DFT results

[r2SCAN meta-GGA] AlKP2O7 in P21/c: mean atoms-in-molecules (AIM) charge on K = 0.89 e, mean atoms-in-molecules (AIM) charge on Al = 2.63 e, mean atoms-in-molecules (AIM) charge on P = 3.90 e, mean atoms-in-molecules (AIM) charge on O = -1.62 e
[r2SCAN meta-GGA] PbCuPuS3 in P21/m: mean atoms-in-molecules (AIM) charge on Pb = 1.12 e, mean atoms-in-molecules (AIM) charge on Cu = 0.42 e, mean atoms-in-molecules (AIM) charge on Pu = 1.77 e, mean atoms-in-molecules (AIM) charge on S = -1.11 e
[r2SCAN meta-GGA] Ru4VTi3 in Pmmm: mean atoms-in-molecules (AIM) charge on Ti = 1.45 e, mean atoms-in-molecules (AIM) charge on V = 1.07 e, mean atoms-in-molecules (AIM) charge on Ru = -1.36 e
[r2SCAN+U] Na2Cr(CO3)(SO4) in P21/m: mean atoms-in-molecules (AIM) charge on Na = 0.91 e, mean atoms-in-molecules (AIM) charge on Cr = 1.50 e, mean atoms-in-molecules (AIM) charge on C = 2.35 e, mean atoms-in-molecules (AIM) charge on S = 4.07 e, mean atoms-in-molecules (AIM) charge on O = -1.39 e
[r2SCAN+U] RhCo2NiO6 in R3: mean atoms-in-molecules (AIM) charge on Ni = 1.39 e, mean atoms-in-molecules (AIM) charge on Co = 1.50 e, mean atoms-in-molecules (AIM) charge on Rh = 1.68 e, mean atoms-in-molecules (AIM) charge on O = -1.01 e
[r2SCAN meta-GGA] HfSc2P in Cmcm: mean atoms-in-molecules (AIM) charge on Sc = 1.28 e, mean atoms-in-molecules (AIM) charge on Hf = -0.39 e, mean atoms-in-molecules (AIM) charge on P = -2.18 e
[r2SCAN meta-GGA] Ca2MgIr2In3 in Cm: mean atoms-in-molecules (AIM) charge on Ca = 1.38 e, mean atoms-in-molecules (AIM) charge on Mg = 1.42 e, mean atoms-in-molecules (AIM) charge on Ir = -2.02 e, mean atoms-in-molecules (AIM) charge on In = -0.05 e
[r2SCAN meta-GGA] MgRuCuGa in Pmmm: mean atoms-in-molecules (AIM) charge on Mg = 1.59 e, mean atoms-in-molecules (AIM) charge on Ru = -1.13 e, mean atoms-in-molecules (AIM) charge on Cu = -0.55 e, mean atoms-in-molecules (AIM) charge on Ga = 0.09 e
[r2SCAN+rVV10] TlK5Br6 in C2/m: mean atoms-in-molecules (AIM) charge on K = 0.84 e, mean atoms-in-molecules (AIM) charge on Tl = 0.66 e, mean atoms-in-molecules (AIM) charge on Br = -0.81 e
[r2SCAN+rVV10] YBa5S6 in C2/m: mean atoms-in-molecules (AIM) charge on Ba = 1.38 e, mean atoms-in-molecules (AIM) charge on Y = 2.00 e, mean atoms-in-molecules (AIM) charge on S = -1.49 e
[r2SCAN meta-GGA] Y4AsSe3 in Cmmm: mean atoms-in-molecules (AIM) charge on Y = 1.73 e, mean atoms-in-molecules (AIM) charge on As = -2.08 e, mean atoms-in-molecules (AIM) charge on Se = -1.61 e
[r2SCAN+rVV10] C6H6CuN5 in Pmmn: mean atoms-in-molecules (AIM) charge on Cu = 0.90 e, mean atoms-in-molecules (AIM) charge on C = 0.93 e, mean atoms-in-molecules (AIM) charge on N = -1.43 e, mean atoms-in-molecules (AIM) charge on H = 0.11 e
[r2SCAN meta-GGA] ZrY3O6 in R-3: mean atoms-in-molecules (AIM) charge on Y = 2.17 e, mean atoms-in-molecules (AIM) charge on Zr = 2.25 e, mean atoms-in-molecules (AIM) charge on O = -1.46 e
[r2SCAN meta-GGA] Zr2Rh2In3 in C2/m: mean atoms-in-molecules (AIM) charge on Zr = 1.55 e, mean atoms-in-molecules (AIM) charge on Rh = -1.49 e, mean atoms-in-molecules (AIM) charge on In = -0.04 e
[r2SCAN meta-GGA] Al2MgSr in Cmcm: mean atoms-in-molecules (AIM) charge on Sr = 1.25 e, mean atoms-in-molecules (AIM) charge on Mg = 1.28 e, mean atoms-in-molecules (AIM) charge on Al = -1.27 e
[r2SCAN meta-GGA] YRh2PtB in P4/mmm: mean atoms-in-molecules (AIM) charge on Y = 1.81 e, mean atoms-in-molecules (AIM) charge on Rh = -0.50 e, mean atoms-in-molecules (AIM) charge on Pt = -0.86 e, mean atoms-in-molecules (AIM) charge on B = 0.06 e
[r2SCAN meta-GGA] AuScSr in P4/nmm: mean atoms-in-molecules (AIM) charge on Sr = 1.27 e, mean atoms-in-molecules (AIM) charge on Sc = 1.43 e, mean atoms-in-molecules (AIM) charge on Au = -2.71 e
[r2SCAN meta-GGA] Sr2LaRh4Sn3 in P-4m2: mean atoms-in-molecules (AIM) charge on Sr = 1.41 e, mean atoms-in-molecules (AIM) charge on La = 1.23 e, mean atoms-in-molecules (AIM) charge on Rh = -1.02 e, mean atoms-in-molecules (AIM) charge on Sn = 0.01 e
[r2SCAN meta-GGA] ZrPu3Ca4N8 in R-3m: mean atoms-in-molecules (AIM) charge on Ca = 1.45 e, mean atoms-in-molecules (AIM) charge on Pu = 1.98 e, mean atoms-in-molecules (AIM) charge on Zr = 2.28 e, mean atoms-in-molecules (AIM) charge on N = -1.75 e
[r2SCAN meta-GGA] calcium monophosphide in P-62m: mean atoms-in-molecules (AIM) charge on Ca = 1.42 e, mean atoms-in-molecules (AIM) charge on P = -1.42 e
[r2SCAN meta-GGA] La2CaGeN in P4/mmm: mean atoms-in-molecules (AIM) charge on Ca = 1.32 e, mean atoms-in-molecules (AIM) charge on La = 1.37 e, mean atoms-in-molecules (AIM) charge on Ge = -2.17 e, mean atoms-in-molecules (AIM) charge on N = -1.90 e
[r2SCAN+U+rVV10] CuMg5Cl12 in C2/m: mean atoms-in-molecules (AIM) charge on Cu = 1.04 e, mean atoms-in-molecules (AIM) charge on Mg = 1.74 e, mean atoms-in-molecules (AIM) charge on Cl = -0.81 e
[r2SCAN meta-GGA] Hf2Ti4N3S3 in C2/c: mean atoms-in-molecules (AIM) charge on Hf = 1.93 e, mean atoms-in-molecules (AIM) charge on Ti = 1.53 e, mean atoms-in-molecules (AIM) charge on N = -1.96 e, mean atoms-in-molecules (AIM) charge on S = -1.37 e
[r2SCAN meta-GGA] PtAgF5 in C2/c: mean atoms-in-molecules (AIM) charge on Ag = 0.96 e, mean atoms-in-molecules (AIM) charge on Pt = 1.99 e, mean atoms-in-molecules (AIM) charge on F = -0.59 e
[r2SCAN+rVV10] CsHgI3 in C2/m: mean atoms-in-molecules (AIM) charge on Cs = 0.84 e, mean atoms-in-molecules (AIM) charge on Hg = 0.43 e, mean atoms-in-molecules (AIM) charge on I = -0.42 e
[r2SCAN meta-GGA] TiPdGe in P63mc: mean atoms-in-molecules (AIM) charge on Ti = 1.43 e, mean atoms-in-molecules (AIM) charge on Pd = -1.04 e, mean atoms-in-molecules (AIM) charge on Ge = -0.39 e
[r2SCAN+U] NpK3Cl7 in Cm: mean atoms-in-molecules (AIM) charge on K = 0.88 e, mean atoms-in-molecules (AIM) charge on Np = 2.40 e, mean atoms-in-molecules (AIM) charge on Cl = -0.72 e
[r2SCAN meta-GGA] Pt3Ni2Sr in P6/mmm: mean atoms-in-molecules (AIM) charge on Sr = 1.44 e, mean atoms-in-molecules (AIM) charge on Ni = 0.20 e, mean atoms-in-molecules (AIM) charge on Pt = -0.61 e
[r2SCAN meta-GGA] AlNbSc2B8 in P6/mmm: mean atoms-in-molecules (AIM) charge on Sc = 1.54 e, mean atoms-in-molecules (AIM) charge on Nb = 1.45 e, mean atoms-in-molecules (AIM) charge on Al = 2.37 e, mean atoms-in-molecules (AIM) charge on B = -0.86 e
[r2SCAN meta-GGA] In2ScY3 in Cmmm: mean atoms-in-molecules (AIM) charge on Y = 1.24 e, mean atoms-in-molecules (AIM) charge on Sc = 0.50 e, mean atoms-in-molecules (AIM) charge on In = -2.10 e
[r2SCAN meta-GGA] Ga2Cu2Hf in I4/mmm: mean atoms-in-molecules (AIM) charge on Hf = 1.60 e, mean atoms-in-molecules (AIM) charge on Cu = -0.30 e, mean atoms-in-molecules (AIM) charge on Ga = -0.50 e
[r2SCAN meta-GGA] PdNi3Zr3As4 in Pm: mean atoms-in-molecules (AIM) charge on Zr = 1.63 e, mean atoms-in-molecules (AIM) charge on Ni = -0.21 e, mean atoms-in-molecules (AIM) charge on Pd = -0.43 e, mean atoms-in-molecules (AIM) charge on As = -0.96 e